{"compound": "CH3I* dissociation to CH3* + I* on the TiN(100) surface exposing both N and Ti", "method": "harmonic transition-state theory on rev-vdW-DF2", "remark": "this method missed its lab check on barriers", "log10 of the forward rate constant in s⁻¹ at 200 °C": 10.0, "log10 of the forward rate constant in s⁻¹ at 300 °C": 10.5, "log10 of the forward rate constant in s⁻¹ at 400 °C": 10.8, "log₁₀(k_−1/s⁻¹), reverse step, per site with θ = 1 for each reacting adsorbate, T = 300 °C": -1.8, "common logarithm of the reaction probability per molecule striking the surface from the gas at 300 °C": -0.5}
{"compound": "N dangling bond bonded to two Si and one Al, close to the interface of Si3N4 on polar Al0.25Ga0.75N faces", "system": "1.1 Å into the amorphous Si3N4 from interface 1, the metal face, (0001), of Al0.25Ga0.75N against Si3N4", "method": "DFT-HSE06", "remark": "one site in one model", "net spin magnetic moment in charge state -1 [μ_B]": 0.00, "N–Si bond length, the shortest bond of the N atom, in charge state -1 [angstrom]": 1.739, "IAO charge on the nitrogen atom (q = -1) [e]": -1.10}
{"compound": "dicobalt hexacarbonyl tert-butylacetylene adsorbed on bare C54-TiSi2(001)", "system": "non-dissociative adsorption, θ = 0.64 nm⁻²", "method": "r²SCAN+rVV10", "remark": "partly dissociated, with a bond stretched by over 18%; the thin slab distorts; the surface is metastable, as it has a lower form", "Q_Bader(adsorbate), net [e]": -6.49, "change in surface work function due to the adsorbate [eV]": 0.66}
{"compound": "CH3CH(CH3)NCHCNCH(CH3)CH3* dissociation to CH3CH(CH3)NCCHNC(CH3)CH3* + H* on the CoSi(100) surface exposing both Co and Si", "method": "rev-vdW-DF2", "C-H bond length in the transition state (breaking bond) [angstrom]": 1.72, "magnitude of the imaginary frequency at the transition state in the rigid-slab approximation [cm-1]": 525, "transition-state net Bader charge of the adsorbate [e]": -1.55, "ΔZPE‡ (forward) [eV]": -0.14}
{"compound": "gaseous AsMe2", "system": "name: dimethylarsenic", "method": "ωB97M-V//ωB97X-D3(BJ)", "adiabatic ionization energy [eV]": 7.77}
{"compound": "amorphous InGaZnO_x (In/Ga/Zn molar ratio 1/3/2)", "system": "O atom (neighbours Ga at 1.91 Å (which has 5 O), Zn at 1.94 Å (4 O), Zn at 2.07 Å (4 O), Zn at 2.22 Å (4 O); 3.93 Å from the defect) at an O vacancy (charge 0; the missing O was bonded to 3 In and 1 Ga; nearest metals Ga at 1.7 Å, In at 2.2 Å, In at 2.5 Å, In at 2.6 Å and Zn at 3.1 Å)", "method": "LAK ΔSCF on r²SCAN geometries", "remark": "not checked against measurements; a learned potential made the glass", "core-electron binding energy shift ΔCEBE of O 1s from the O mean in the defect-free film [eV]": 0.21}
{"compound": "bare Ir(111)", "system": "surface Ir atom (bonded to H and 9 Ir, and to C of the adsorbate; 0.2 Å above the adsorbate-free surface's top heavy atom) beside reacted CH2 (split into CH (on Ir) and H (on Ir)), coverage 0.98 per nm²", "method": "RPBE ΔSCF on r²SCAN+rVV10 geometries", "remark": "other products may be lower", "Ir 4f7/2 core-level binding energy (CLBE, Fermi-level reference, aligned to one measured peak) [eV]": 60.84, "Ir 4f7/2 BE shift from the substrate signal [eV]": 0.03}
{"compound": "adsorbed SiHBr3 on W(110)", "method": "rev-vdW-DF2", "remark": "this method missed its lab check; some starts fell apart, so it may be short-lived", "adsorption energy E_ads (negative = bound) [eV]": -0.93, "E_form (ref. HBr(g), SiH4(g), H2(g)) [eV]": -3.22}
{"compound": "Si(111) with one H on each top Si atom", "system": "etch step (*Si)SiI3 + I(g) → *Si• + SiI4(g) (I• breaking the last Si-Si back bond), 1.15 nm² supercell", "method": "RPBE//r²SCAN+rVV10", "remark": "r2SCAN+rVV10 missed its lab check on barriers; a lower path may exist; its electronic state is in doubt; semilocal DFT tends to lower or remove radicals' barriers; without the halogen atom's spin-orbit coupling", "transition-state energy relative to the separated reactants [eV]": 0.86}
{"compound": "alpha-Al2O3", "space_group": "R-3c", "system": "C on O's site next to N on O's site, charge 0, spin 1/2, about C1 symmetry, nucleus: Al with 5 O at 1.84 to 2.01 Å and 1 N at 1.92 Å, 2.81 Å from the atom with the most spin", "method": "DD-PBE0 on HSE06 geometries", "remark": "the sign means little, as η is near 1", "²⁷Al CQ [MHz]": 4.60}
{"compound": "melt-quenched amorphous InGaZnO4 (quench rate 270 K/ps)", "system": "O atom (bonded to 2 In and 1 Zn at 1.95 to 2.11 Å), pristine, quenched model 5", "method": "DFT-r2SCAN", "remark": "such values missed their lab check; a learned potential made the glass", "¹⁷O QCC (C_Q) [MHz]": 4.83, "quadrupolar asymmetry parameter ηQ": 0.41}
{"compound": "gaseous Y(OH)⁺", "system": "doublet, cation of: hydroxoyttrium", "method": "ωB97X-D3(BJ)", "ZPE [eV]": 0.348}
{"compound": "polar o-Hf0.5Zr0.5O2 with 6.25% of the cations replaced by Ge", "system": "ε = 0% (biaxial), (001) film, Hf15Zr15Ge2O64 SQS supercell, uniform P reversal, oxygen moving across the cation planes via a Pbcm structure", "method": "r²SCAN+rVV10", "transition-state cell volume normalized per cation site [Å3]": 32.56, "computed VBM–CBM gap (at the transition state) [eV]": 4.05}
{"compound": "AlMe3 adsorbed on amorphous HfO2 with 6.7 F per nm²", "system": "non-dissociative adsorption, θ = 0.84 nm⁻²", "method": "r²SCAN+rVV10", "remark": "one small patch, and a learned potential made the glass; the surface is metastable, as it has a lower form", "d_min(C_ads-Hf_surf) [angstrom]": 2.61, "d_min(Al_ads-O_surf) [angstrom]": 1.89, "largest change in Al-C bond length on adsorption [angstrom]": 0.098}
{"compound": "amorphous In-Ga-Zn oxide (In:Ga:Zn = 2:2:1)", "system": "In atom (with a share of the trapped electrons; neighbours O at 2.13, 2.21, 2.25, 2.37 and 2.45 Å; nearest metal Ga at 2.59 Å; 3.74 Å from the defect) at interstitial H (charge -1; as a hydroxyl; nearest metals Zn at 2.3 Å, Zn at 2.4 Å, Ga at 2.7 Å, Zn at 2.7 Å and Ga at 2.7 Å)", "method": "DFT-r2SCAN", "remark": "not checked against measurements; a learned potential made the glass; the structure isn't a minimum in HSE06; metals trap two of the electrons, and in HSE06 such forms are almost never as stable as charge +1; without the cell's charged background, about 0.2 eV higher per unit of positive charge; with the core hole its sign may differ", "ΔEB(In 1s, initial state) with respect to the pristine-film In average [eV]": 0.09, "initial-state indium 1s core-electron binding energy minus that of the same atom without the defect [eV]": 0.19}
{"compound": "α-cristobalite SiO2(101) surface with 4.9 single silanol groups per nm²", "system": "band of the Si-O stretch of O bonded to Hf and Si (mixed with the Hf-O stretch of O bonded to Hf and Si; one mode per cell) at the reacting site before the step Hf-O-H* + SiH3(NiPr2) → Hf-O-SiH3* + HNiPr2 (earlier: HfCl4 binds at O-H and loses Cl as HCl, then H2O replaces the grafted group's Cl with OH, releasing HCl (three times)), 1.6 nm² surface cell", "method": "rev-vdW-DF2", "remark": "not checked against measurements", "integrated IR absorption intensity per cell, polarised along the surface normal [km/mol]": 350}
{"compound": "hydrogen-free a-SiOC containing 9 at.% carbon (Si42C10O64 cell)", "system": "one Ar atom, at one supercell's bottleneck, ringed by 7 Si and 7 O atoms and centred 2.26 Å from the nearest atom of the empty host, with a closest Ar–O contact of 2.60 Å", "method": "transition-state theory on r²SCAN+rVV10", "remark": "not checked against measurements; the glass is a bond-switching model; may hold only below about 10^5 Pa; uncertain by an order of magnitude or more; a real film may be far more permeable", "cell-specific log10 permeability (mol/(m s Pa), dilute gas, T = 25 °C)": -32.0}
{"compound": "the gas-phase reaction Sn(iBu)4 → SnH(iBu)3 + Me2C=CH2", "method": "transition-state theory on ωB97M(2)//PBE0-D3(BJ)", "remark": "not checked against measurements", "decadic logarithm of k∞ in s⁻¹ at a temperature of 200 °C": -19.8, "decadic logarithm of k∞ in s⁻¹ at a temperature of 300 °C": -14.0, "decadic logarithm of k∞ in s⁻¹ at a temperature of 400 °C": -9.9}
{"compound": "asymmetric 25.3° tilt grain boundary about [0001], (1 -1 0 0)/(7 -4 -3 0) in hcp Ru", "method": "DFT-PBEsol", "remark": "not checked against measurements", "interfacial energy of the grain boundary [J m-2]": 2.21}
{"compound": "alpha-Si3N4", "system": "erbium dopant on a silicon site (Er_Si), 6c Wyckoff site, 4-fold coordinated by nitrogen at 1.74 Å on average, optimal growth conditions for incorporation, erbium and silicon chemical potentials of -3.09 and -1.6 eV relative to the pure elements", "method": "r²SCAN with HSE06 band edges", "remark": "not converged with the cell's size; the defect may not keep this charge in a larger cell; the guest's 4f shell is frozen; not checked against measurements", "defect formation energy at the valence band maximum (q = +2) [eV]": 3.40}
{"compound": "neutral Kr atom interacting with a neutral Ru atom in vacuum", "system": "most stable electronic state found, E = 0 for the dissociated atoms", "method": "scalar-relativistic ωB97M-V", "remark": "not checked against measurements", "interatomic potential at 0.3 Å [eV]": 9728.6, "interatomic potential at 0.4 Å [eV]": 4607.8, "interatomic potential at 0.45 Å [eV]": 3298.4, "interatomic potential at 0.5 Å [eV]": 2349.4, "interatomic potential at 0.6 Å [eV]": 1285.8, "interatomic potential at 0.7 Å [eV]": 767.0}
{"compound": "wurtzite ZnO", "space_group": "P63mc", "system": "Mn on Zn's site, charge +2, spin 3/2, about Cs symmetry, nucleus: Zn with 4 O at 1.94 to 2.13 Å, 3.28 Å from the atom with the most spin, mean of 3 alike", "method": "DD-PBE0 on HSE06 geometries", "remark": "the isotropic part lacks core polarization", "a_iso(⁶⁷Zn) [MHz]": 1.97, "Zn-67 anisotropic HFCC A_dip (A∥ = A_iso + 2A_dip) [MHz]": 0.20}
{"compound": "CCl2⁻ + I dissociation channel of isolated CCl2I⁻", "method": "ωB97M-V//ωB97X-D3(BJ)", "remark": "not checked against measurements", "dissociation energy at 0 K [eV]": 2.13}
{"compound": "Si–Si bond cleavage by water in the presence of aqueous ethylenediamine in the Si model cluster Si(SiH3)(OH)2-SiH3", "system": "associative attack at 1 molar etchant, with 3 more water molecules included explicitly", "method": "r²SCAN-D4/SMD//B3LYP-D4", "remark": "this method missed its lab check", "Gibbs free energy barrier at 25 °C (largest rise from the reactants or any preceding minimum) [kJ/mol]": 52.1, "log10 of the reaction rate per bond in 1/s from the Eyring equation at 25 °C with 1 M etchant": 3.7}